Bi$_2$Te$_4$Zn, freestanding sheet / DFT-PBE / ionization potential 5.09 eV
BN (boron nitride), freestanding sheet / SCAN / ionization potential 6.06 eV
CdBi2Te4, sheet / DFT-r2SCAN / ionization potential 5.46 eV
SnGeBi4Te8, sheet, +3.6% biaxial strain in its plane / HSE06@PBE / ionization potential 5.41 eV
Al$_2$SSe, freestanding sheet / DFT-HSE06 / ionization potential 6.59 eV
MnI$_2$ (manganese diiodide), freestanding sheet, uniaxial strain ε$_{xx}$ = +2%, x ∥ shortest lattice vector / MS2 / ionization potential 5.73 eV
Br$_6$GeZn, freestanding sheet / DFT (LDA) / ionization potential 6.96 eV
GaIn$_5$Se$_6$, freestanding sheet / DFT-PBEsol (remark: doubtful) / ionization potential 5.92 eV